WC gives the (101) surface of Hf5Ru4Ni (space group P4/mmm) (12.5 Å film) (remark: doubtful: the cells may differ in a second way, such as a distortion that only some of them made, so their differences needn't come from the stated change) a near-Fermi-level density of states (DOS, window half-width ≈ 0.2 eV) of 0.640 states/eV per atom.
SG4 gives Y2ScCu3 (space group P4/mmm) a near-Fermi-level density of states (DOS, window half-width ≈ 0.2 eV) of 0.622 states/eV per atom.
r2SCAN meta-GGA gives the (1 1 0) surface of GaRu₄Y₅ (space group P4/mmm) (d_slab = 9.6 Å) (remark: doubtful) a near-Fermi-level density of states (DOS, window half-width ≈ 0.2 eV) of 0.762 states/eV per atom.
r2SCAN+SOC predicts that the (001) surface of ZrIn2 (space group I41/amd) (6.8 Å film) (remark: doubtful) has a near-Fermi-level density of states (DOS, window half-width ≈ 0.2 eV) of 0.473 states/eV per atom.
mBEEF predicts that the (11-20) surface of Sc₂SbS (space group R3m) (d_slab = 5.6 Å) has a near-Fermi-level density of states (DOS, window half-width ≈ 0.2 eV) of 0.610 states/eV per atom.
r2SCAN+SOC predicts that the (1 0 0) surface of Pd₃Ca₂Sb₂ (space group C2/m) (d_slab = 14.9 Å) has a near-Fermi-level density of states (DOS, window half-width ≈ 0.2 eV) of 0.451 states/eV per atom.
HSE06 hybrid DFT gives the (1 0 0) surface of AlAg (space group P4/nmm) (d_slab = 8.6 Å) a near-Fermi-level density of states (DOS, window half-width ≈ 0.2 eV) of 0.342 states/eV per atom.
HSE12s gives GaNi₂Ti₂ (space group P4/mbm) a near-Fermi-level density of states (DOS, window half-width ≈ 0.2 eV) of 0.401 states/eV per atom.